Task: estimate the r²SCAN result for KAlWO5 [C2/c].
Answer: magnitude of the Al quadrupole coupling constant 3.03 MHz, highest pure quadrupole resonance frequency of aluminum 0.806 MHz, principal EFG component V_zz at the W site 17.2 ×10²¹ V/m² and W-site field-gradient asymmetry parameter 0.76

Q: What does r²SCAN give for AlHfNi2 [P63/mmc, No. 194]?
A: The real permittivity ε′ at 633 nm is 4.0 and the dielectric loss factor ε″ at 633 nm wavelength is 13.

Task: estimate the r²SCAN result for Hf3Ge2P [Immm].
Answer: principal EFG component V_zz at the Ge site 0.44 ×10²¹ V/m², Ge-site field-gradient asymmetry parameter 0.67, magnitude of the Ge quadrupole coupling constant 2.09 MHz, highest pure quadrupole resonance frequency of germanium 0.335 MHz, principal EFG component V_zz at the P site -0.35 ×10²¹ V/m² and P-site field-gradient asymmetry parameter 0.56

Q: What does r2SCAN+rVV10 give for As3Ba2Mg2 [C2/m, No. 12]?
A: The occupation n_5p per Ba atom is 6.0, the normalized first moment of the occupied Ba 5p projected density of states about the VBM is -13.44 eV, the occupation n_4s per As atom is 1.8, the normalized first moment of the occupied As 4s projected density of states about the VBM is -10.08 eV, the occupation n_4p per As atom is 4.8 and the normalized first moment of the occupied As 4p projected density of states about the VBM is -2.04 eV.

Q: What does r²SCAN give for NiYZn2 [Cmcm, No. 63]?
A: The principal EFG component V_zz at the Y site is 3.96 ×10²¹ V/m², the Y-site field-gradient asymmetry parameter is 0.09, the principal EFG component V_zz at the Ni site is 5.98 ×10²¹ V/m², the Ni-site field-gradient asymmetry parameter is 0.08, the magnitude of the Ni quadrupole coupling constant is 23.4 MHz and the highest pure quadrupole resonance frequency of nickel is 11.7 MHz.

Q: What does r²SCAN give for Ba2NiO12Po3 [R-3m, No. 166]?
A: The d_NN(Ni–O) is 1.91 Å, the d_NN(Po–O) is 2.01 Å and the d_NN(Ba–O) is 2.93 Å.

Q: What does r²SCAN give for CrMnFeAl [R3m]?
A: The occupation n_3d per Cr atom is 5.2, the occupied Cr 3d band centre relative to E_F is -2.23 eV, the occupation n_3d per Mn atom is 5.7, the occupied Mn 3d band centre relative to E_F is -2.88 eV, the occupation n_3d per Fe atom is 6.8 and the occupied Fe 3d band centre relative to E_F is -2.64 eV.

Task: estimate the r²SCAN result for TiPd7 [I4/mmm].
Answer: volume 14.9 Å³ per atom

Task: estimate the r2SCAN+rVV10 result for InPaTe4Tl2 [P2/m, No. 10].
Answer: average Bader volume of Tl 32.1 Å3, average Bader volume of In 23.8 Å3, average Bader volume of Pa 23.5 Å3 and average Bader volume of Te 40.6 Å3

Task: estimate the r2SCAN+U+rVV10 result for Cl8Co2CsPb [R-3, No. 148].
Answer: site-projected magnetic moment of Pb 0.07 μB and site-projected magnetic moment of Co 2.61 μB

Q: What does r2SCAN+rVV10 give for LaPu2Se6Tl3 [C2/m, No. 12]?
A: The conduction-band effective mass is 25.00 m_e.

Q: What does HSE06 give for Cl6HNiRb2 [C2/m, No. 12]?
A: The size of the largest magnetic moment inside any nickel atomic sphere is 1.10 μB.

Task: estimate the r2SCAN+rVV10 result for TlHfPS5 [P-1].
Answer: principal EFG component V_zz at the P site -2.93 ×10²¹ V/m² and P-site field-gradient asymmetry parameter 0.72

Task: estimate the HSE06 result for PbGa2Se2S2 [Cccm].
Answer: calculated minimum direct energy gap 3.10 eV, calculated band-gap energy (incl. SOC) 2.45 eV and calculated direct band gap with SOC 2.45 eV

Q: What does r2SCAN+rVV10 give for CsDyS3Zn [Cmcm, No. 63]?
A: The conduction-band effective mass is 0.63 m_e.

Task: estimate the r²SCAN result for BaSr3Zn8 [P3m1, No. 156].
Answer: bulk resistivity times mean free path along the axis where the product is largest 22.6 ×10⁻¹⁶ Ω m²